Computed values

At the DFT-r2SCAN level, V_O–2H complex near the interface of a-Al2O3 on a-SiO2 (0.5 Å from interface 1 on the amorphous SiO2 side) (remark: one site in one model; not checked against measurements) shows a passivation reaction energy referenced to H2 molecules, with the Fermi level at mid-gap of amorphous Al2O3 (negative = exothermic) of -0.49 eV.

At the DFT-HSE06 level, a regular Si-Si bond with added 2 H near the interface of SiO2 on relaxed Si0.25Ge0.75(001) (0.7 Å deep in Si0.25Ge0.75, measured from interface 2) (remark: one site in one model; not checked against measurements) shows a ΔE(passivation) with H2 molecules as the source or sink of atoms, for εF at midgap in Si0.25Ge0.75 (negative values exothermic) of -0.04 eV.

According to HISS, a C vacancy with added 2 H near the interface of SiO2 on the polar faces of 4H-SiC (3.8 Å deep in 4H-SiC, interface 1, Si-face (0001) 4H-SiC/SiO2) (remark: one site in one model; not checked against measurements) has an energy change on passivation with the atomic chemical potential set by H2 molecules and the Fermi level at the center of the 4H-SiC bandgap (negative if energy is released) of -0.51 eV.

According to HISS, substitutional nitrogen (N_O) with additional hydrogen near the a-Al2O3/a-InGa3Zn2O8 heterointerface (2.5 Å from interface 1 on the amorphous InGa3Zn2O8 side) (remark: one site in one model; includes a wider rearrangement of the stack; an unsure charge correction; the passivant doesn't stay bonded at the defect; not checked against measurements) has a passivation reaction energy referenced to H2 molecules, with the Fermi level at mid-gap of amorphous InGa3Zn2O8 (negative = exothermic) of -2.36 eV.

According to DFT-HSE06, substitutional carbon (C_O) with additional hydrogen near the a-HfO2/a-In2O3 heterointerface (2.3 Å from interface 1 on the amorphous In2O3 side) (remark: one site in one model; includes a wider rearrangement of the stack; an unsure charge correction; the passivant doesn't stay bonded at the defect; its depth differs with its charge; not checked against measurements) has a passivation reaction energy referenced to H2 molecules, with the Fermi level at mid-gap of amorphous In2O3 (negative = exothermic) of -1.63 eV.

At the DFT-r2SCAN level, an O vacancy with added H near the interface of amorphous Al2O3 on β-Ga2O3(-201) (0.7 Å into the amorphous Al2O3 from interface 2) (remark: one site in one model; a lower structure may be missing; the passivant doesn't stay bonded at the defect; its depth differs with its charge; not checked against measurements) shows a passivation reaction energy (negative if exothermic) exchanging atoms with H2 molecules (Fermi level at mid-gap of β-Ga2O3) of -1.70 eV.

According to HISS, N on Si's site with added H near the interface of nitrided SiO2 on Si(001) (z = 2.6 Å into Si, with z = 0 at interface 1) (remark: one site in one model; includes a wider rearrangement of the stack; the passivant doesn't stay bonded at the defect; not checked against measurements) has a passivation reaction energy referenced to molecular H2 (EF at Si mid-gap, negative = exothermic) of -1.67 eV.

According to DFT-HSE06, substitutional carbon (C_O) with additional hydrogen near the a-HfO2/a-InGaZnO4 heterointerface (3.1 Å from interface 1 on the amorphous InGaZnO4 side) (remark: one site in one model; includes a wider rearrangement of the stack; an unsure charge correction; the passivant doesn't stay bonded at the defect; its depth differs with its charge; not checked against measurements) has a passivation reaction energy referenced to H2 molecules, with the Fermi level at mid-gap of amorphous InGaZnO4 (negative = exothermic) of -2.31 eV.

According to HISS, F on N's site with added H near the interface of SiO2 on the polar faces of GaN (3.2 Å deep in GaN, interface 1, Ga-face (0001) GaN/SiO2) (remark: one site in one model; not checked against measurements) has a ΔE(passivation) with H2 molecules as the source or sink of atoms, for εF at midgap in GaN (negative values exothermic) of 0.61 eV.

At the DFT-HSE06 level, an O vacancy with added 2 H near the interface of orthorhombic Hf0.5Zr0.5O2(100) on amorphous SiO2 (3.0 Å into the orthorhombic Hf0.5Zr0.5O2 from interface 1) (remark: one site in one model; a nearby site is lower; a lower state of another sort isn't counted; the passivant doesn't stay bonded at the defect; its depth differs with its charge; not checked against measurements) shows a passivation reaction energy (negative if exothermic) exchanging atoms with H2 molecules, Fermi level at mid-gap of orthorhombic Hf0.5Zr0.5O2 of -0.02 eV.

According to DFT-HSE06, a V_O–H complex near the Si(001)/HfSiO4 interface (interface 1 (upper Si(001) against HfSiO4) + 0.4 Å into a-HfSiO4) (remark: one site in one model; not checked against measurements) has a passivation reaction energy referenced to molecular H2 (EF at Si mid-gap, negative = exothermic) of -0.32 eV.

According to DFT-r2SCAN, a V_O–H complex near the Si(001)/HfO2 interface (interface 1 (upper Si(001) against HfO2) + 6.5 Å into a-HfO2) (remark: one site in one model; a lower structure may be missing; not checked against measurements) has a passivation reaction energy referenced to molecular H2 (EF at Si mid-gap, negative = exothermic) of -1.20 eV.

At the DFT-HSE06 level, an N dangling bond back-bonded to two Si with H added, near the interface of Si3N4 with the polar faces of GaN (4.6 Å into amorphous Si3N4 from interface 2 (N face, (000-1), of GaN)) (remark: one site in one model; a lower structure may be missing; not checked against measurements) shows a ΔE(passivation) with H2 molecules as the source or sink of atoms, for εF at midgap in GaN (negative values exothermic) of -2.20 eV.

At the DFT-HSE06 level, a V_O+2H defect near the interface of Al2O3 on GaAs(001) with an As-terminated surface (located 1.8 Å into the amorphous Al2O3 film from interface 1, the upper As-terminated (001) GaAs surface) (remark: one site in one model; not checked against measurements) shows a ΔE(passivation) with H2 molecules as the source or sink of atoms, for εF at midgap in GaAs (negative values exothermic) of -0.28 eV.

According to HISS, the V_GaH_3 complex near the Al2O3/GaN(0001) interface (3.4 Å deep in GaN, interface 1, Ga-face (0001) GaN/Al2O3) (remark: one site in one model; the defect moves or rebonds away from this site; includes a wider rearrangement of the stack; not checked against measurements) has a ΔE(passivation) with H2 molecules as the source or sink of atoms, for εF at midgap in GaN (negative values exothermic) of -7.01 eV.

At the DFT-r2SCAN level, a regular Si-Si bond with added H near the interface of SiO2 on relaxed Si0.5Ge0.5(001) (0.7 Å into the Si0.5Ge0.5 from interface 2) (remark: one site in one model; not checked against measurements) shows a ΔE(passivation) with H2 molecules as the source or sink of atoms, for εF at midgap in Si0.5Ge0.5 (negative values exothermic) of 0.99 eV.